DFT results

lanthanum orthoantimonate (I41/a, no. 88) by DFT-PBEsol → directionally averaged hole effective mass (harmonic mean) 3.699 m_0, GH 29.86 GPa, Hill Young's modulus EH 82.80 GPa, elastic modulus C11 197.9 GPa, elastic modulus C12 119.7 GPa
CsRbLi4F6 (Cmmm, no. 65) by DFT-r2SCAN (remark: doubtful) → directionally averaged hole effective mass (harmonic mean) 1.404 m_0
MgZn4Te5 (I-4m2, no. 119) by r²SCAN+rVV10 → directionally averaged hole effective mass (harmonic mean) 0.275 m_0
Ti4PdPt3Ge4 (P-43m) by BEEF-vdW → directionally averaged hole effective mass (harmonic mean) 0.715 m_0, GH 50.71 GPa, Hill Young's modulus EH 135.4 GPa, ω_max(Γ) of the simulation cell 267.9 cm⁻¹, enthalpy of mixing ΔH_mix from the F-43m end members TiPtGe and TiPdGe 0.726 meV/atom, polycrystalline Poisson's ratio ν (Hill average) 0.335